First-principles data

Crystal, System, Method, Remark, Reaction energy of the ligand's uptake [eV]
α-AlF3(01-12) at its sixfold site, "reaction Al(acac)* + F* + Hacac(g) → Al(acac)2* + HF(g) at a top Al atom (originally bonded to 6 F), 1.92 nm² cell", RPBE//r2SCAN+rVV10, not checked against measurements; a state may be metastable, 1.65
"ZrO2(-111) (monoclinic, fluorinated surface, 18.0 F/nm²)", "reaction Zr(CF3COO)* + F* + CF3COOH(g) → Zr(CF3COO)2* + HF(g) at a top Zr atom (originally bonded to 6 F; already out on the surface, 6.4 Å from its lattice site), restructured surface, 1.33 nm² supercell", ωB97M-V//r2SCAN+rVV10, "not checked against measurements; a state may be metastable; the surface has many rebuilt forms, and lower ones may exist; the surface is metastable, as it has a lower form", -0.45
(0001) surface of GaN with an F : top-Ga ratio of 3 : 4, "reaction Ga* + F* + C2H6(g) → Ga(C2H5)* + HF(g) at a top Ga atom (originally bonded to 3 N and 3 F), 1.40 nm² supercell", RPBE//r2SCAN+rVV10, not checked against measurements; the polar slab has an unscreened field, 1.21